First-principles data

According to TASK, an N vacancy near the interface of Si3N4 on the polar faces of GaN (a-Si3N4/GaN(000-1) N-face, interface 2, 1.4 Å into the a-Si3N4, site bonded to 3 Si) (remark: one site in one model; a metastable level in HSE06; not converged with the cell's size; the same calculation in HSE06 missed its lab check) has a thermodynamic charge-state transition energy (0/-1) from the valence band top of GaN of 1.74 eV.